Simulation summary

crystal & space group & system & theory & remark & result \\
\hline
tungsten disilicide & I4/mmm, No. 139 & W-site Mo at a (110) planar stacking fault (SF), with a shift of 1/4[1-11] & RPBE on r2SCAN geometries & not checked against measurements & ΔE$_{seg}$ (site adjacent to the fault plane, nearest position, negative = segregation favored) -0.066 eV \\
H_Ir defect 2.3 Å beneath the Al/Ir-terminated (110) surface of IrAl & - & H sits at the side of the vacancy, whose formation is included & RPBE on rescaled rev-vdW-DF2 geometries & the same calculation in rev-vdW-DF2 missed its lab check on pure metals & substitution energy (H taken from gaseous ½ H2, Ir returned to solid Ir) 1.63 eV; solute segregation energy (zero at the corresponding site 4.4 Å deep, negative where this site is more stable) -0.31 eV \\
H-passivated Ge(111) & - & reaction SiH3(g) + H* → SiH4(g) (abstraction by a radical) at a surface Ge atom, 1.25 nm² cell & rev-vdW-DF2//r2SCAN+rVV10 & r2SCAN+rVV10 missed its lab check on barriers; its electronic state is in doubt; no saddle was found; the barrier from the intact adsorbed state is unknown & max(E$_j$ − E$_i$) over all states i and later states j of the reaction path, including the desorbed state 0.15 eV \\
W on Ta's site in amorphous Ir45Ta55 & - & mean over sites & PBEsol on r2SCAN geometries & the same calculation in r2SCAN missed its lab check; a learned potential made the glass; only 2 sites gave a value; sites were chosen for an easy hop of the host's atom & ΔE$_a$ vs Ta self-diffusion, vacancy hop (barrier difference − binding) 1.01 eV \\